DFT results

At the PBE level, the (001) surface of Hf5CN4 (I4/m) (4.6 Å film) shows a mean nearest-neighbor separation of 2.210 Å, a distance between the top and bottom atomic planes of the slab of 2.422 Å and a closest atom–atom distance of 2.197 Å.
According to PBE, the (111) surface of vacancy-ordered double perovskite cesium hexachlorotellurate (thickness t = 12.5 Å) has a mean nearest-neighbor separation of 2.824 Å, a distance between the top and bottom atomic planes of the slab of 9.253 Å and a closest atom–atom distance of 2.554 Å.
According to MACE-MPA-0 (machine-learned potential), the (010) surface of ZrTa$_4$C$_5$ (Immm) (thickness t = 6.8 Å) has a surface energy σ of 2.0 J/m².
At the vdW-DF level, a neutral As vacancy (next to 1 Al and 3 Ga) in Ga2AlAs3 (P3m1) (24-atom cell, from the pure elements) (remark: doubtful: it includes the strain energy of another functional's geometry) shows a defect formation energy of 2.6 eV.